Calculated properties

- an In dangling bond (backed by two As and two O) with Si in place of the In near the interface of Al2O3 on In-terminated InAs(001), 1.0 Å into the InAs from interface 1, the upper cation-terminated (001) face of InAs against Al2O3: r2SCAN (remark: one site in one model; one charge is only metastable; the defect moves or rebonds away from this site; the same calculation in HSE06 missed its lab check) transition level above valence band of InAs (+1/0) 0.67 eV
- hydroxylated h-La2O3(0001) with 10.0 OH nm⁻², Al atom (in AlClHO; bonded to O and Cl, and to 2 O of the surface) of the adsorbed product of the step O-AlCl2* + H2O → O-AlCl(OH)* + HCl (earlier: AlCl3 monomer binds at O-H and loses Cl as HCl), areal coverage of 0.83 per square nanometer: r²SCAN+rVV10 (remark: one of several forms of this termination; the surface is metastable, as it has a lower form; the product may have lower forms) bond length Al-O 1.73 Å, bond length Al-Cl 2.20 Å, shortest bond length Al-O (to the surface) 1.72 Å, longest bond length Al-O (to the surface) 1.80 Å, height above the adsorbate-free surface's top heavy atom 1.1 Å
- monoclinic ZrO2 (P21/c), Ge on Zr's site next to N on O's site, charge 0, spin 1/2, on the O site with 3 Zr at a mean 2.09 Å, about C1 symmetry, nucleus: Zr with 6 O at 2.05 to 2.31 Å and 1 N at 2.25 Å, 2.25 Å from the atom with the most spin: r²SCAN on HSE06 geometries (remark: this charge is never the stable one; the isotropic part lacks core polarization; in a test radical the isotropic part was over 25% off the all-electron value) axial ⁹¹Zr hyperfine coupling b (A∥ = a + 2b) 0.76 MHz
- TiN (#225), interstitial vanadium diffusion: optB86b-vdW on r²SCAN geometries (remark: not checked against measurements) migration barrier (in all three dimensions) 0.31 eV, solution energy at the highest saddle (against bulk V) 8.09 eV
- otherwise clean AlN(10-10), reaction OH* + H* → O* + H2(g) (elimination from an adsorbed fragment; the group's H leaves with the other site's H, and its O atom bonds to that site) at two bonded surface atoms (Al-OH and N-H), calculated in a cell of 1.23 square nanometers: rev-vdW-DF2//r²SCAN+rVV10 (remark: not checked against measurements) reaction energy (to the separated products) 4.28 eV, reaction energy (to the adsorbed products, before desorption) 4.03 eV, desorption energy of the gaseous product 0.25 eV
- InAl3As4 (P-43m), W on Al's site, an ordered alloy: HSE06 distance from the W atom to its nearest neighbour, As (charge +2) 2.43 Å, displacement of the W atom from the lattice site (charge +2) 0.02 Å, distance from the W atom to its nearest neighbour, As (charge +1) 2.47 Å, displacement of the W atom from the lattice site (charge +1) 0.01 Å, distance from the W atom to its nearest neighbour, As (charge 0) 2.51 Å, displacement of the W atom from the lattice site (charge 0) 0.02 Å
- MoS2, Mo knock-on, 2H phase, S coordination 6, 150 atoms, 0 K, r2SCAN+rVV10 a and c, Miller-Bravais recoil direction [0.69 0.31 -1 -0.51], 31° from the nearest bond, impact parameter 1.2 Å relative to the S atom 2.1 Å ahead: r²SCAN molecular dynamics farthest excursion of the struck atom (after a recoil of 24.8 eV) 4.41 Å
- amorphous In-Ga-Zn oxide (In:Ga:Zn = 3:1:1), O atom (neighbours Ga at 1.87 Å (which has 4 O), In at 2.04 Å (5 O), In at 2.04 Å (4 O); 2.4 Å from the defect) at an O vacancy holding one H (charge +1; as H on metal; the missing O was bonded to 4 In; nearest metals In at 2.1 Å, In at 2.3 Å, In at 2.3 Å, In at 2.5 Å and In at 3.1 Å): LAK ΔSCF on r²SCAN geometries (remark: not checked against measurements; a learned potential made the glass; without the cell's charged background, about 0.2 eV higher per unit of positive charge) core-level O 1s binding-energy shift (relative to its element's mean in the defect-free film) 0.38 eV
- bulk MgF2 (P42/mnm), etch reaction MgF2(s) + 2 THF(g) → MgF2(THF)2(g): r²SCAN+rVV10 overall reaction energy per atom removed 1.91 eV
- amorphous Ga-Zn oxide (Ga:Zn = 1:1), O atom (neighbours Ga at 1.82 Å (which has 4 O), Ga at 1.86 Å (4 O), Zn at 1.93 Å (3 O); 2.8 Å from the defect) at an O vacancy holding one H (charge +1; as H on metal; the missing O was bonded to 2 Ga and 1 Zn; nearest metals Ga at 1.8 Å, Zn at 2.0 Å, Ga at 3.1 Å, Ga at 3.5 Å and Zn at 3.6 Å): r2SCAN (remark: not checked against measurements; a learned potential made the glass; without the cell's charged background, about 0.2 eV higher per unit of positive charge; with the core hole its sign may differ) initial-state O 1s binding-energy shift (relative to its element's mean in the defect-free film) 0.23 eV, initial-state O 1s binding-energy shift (relative to the same atom without the defect) 0.30 eV
- cristobalite-like GeSe2 (#122), tungsten interstitial defect: r²SCAN+rVV10 (remark: the spin is unsure; a lower state may be missing) unpaired electrons (charge -3) 1, unpaired electrons (charge -4) 0.0, local moment on the W atom (charge +3, in its PAW sphere) 2.31 μB, local moment on the W atom (charge +2, in its PAW sphere) 1.62 μB, local moment on the W atom (charge +1, in its PAW sphere) 0.88 μB, local moment on the W atom (charge -1, in its PAW sphere) 0.33 μB
- HCl* → Cl* + H* step on Si-terminated PtSi(011) (axis convention b < a < c) carrying a preadsorbed platinum density of 7.6 per nm², 1.58 nm² of surface per periodic cell: optB88-vdW//rev-vdW-DF2 (remark: not checked against measurements; an adsorbed state may be short-lived; the surface itself rearranges; the layer rearranges into a lower form than its reference; the layer has a lower arrangement that the search missed) reaction energy (each species adsorbed separately) -1.50 eV
- amorphous In-Zn oxide (In:Zn = 5:1), In atom (bonded to 6 O at 2.11 to 2.42 Å), defect-free, quenched sample 4: r²SCAN with semicore states (remark: such values missed their lab check, which had only other elements; a learned potential made the glass) quadrupole coupling C_Q of ¹¹⁵In 196 MHz
- amorphous InGaO_x (In/Ga = 3/1), Ga atom (bonded to 4 O at 1.82 to 1.89 Å) (the lower in coupling of 2 such), defect-free quenched configuration #6: LAK on r²SCAN geometries (remark: such values missed their lab check; a learned potential made the glass) quadrupole coupling C_Q of ⁷¹Ga 13.4 MHz
- Zn at the coincidence interface of Ru(0001) with TiN(001), one solute atom per 1.01 nm², matched at 16:11 surface cells, rotated by 4.3°, TiN strained by 3.1% and -0.2%: r2SCAN (remark: not checked against measurements; an idealized interface, with no sites tried inside the TiN) free-surface segregation energy from a substitutional site in bulk Ru (negative if bound) (solute on the Ru fracture surface) -1.36 eV
- cleavage of the Mo–O bond by aqueous F⁻ in the MoO2(OH)-OMoO2OH cluster model of MoO3, microsolvated by 3 extra waters, 1 mol/L etchant, metal binds the entering ligand first: PBE0-D3(BJ)/SMD//B3LYP-D4 (remark: this method missed its lab check; includes the metal's uptake of water; the metal may hold too few waters; forms with a further bridge, which can be much lower, were left out) Gibbs energy of the intermediate relative to the separated reactants (with the bond whole and a new group other than water on the metal, 25 °C) -44.4 kJ/mol, Gibbs energy of the second transition state relative to the separated reactants (Mo-O breaks and H transfer, 25 °C) -27.2 kJ/mol, Gibbs energy of the product complex relative to the separated reactants (25 °C) -21.3 kJ/mol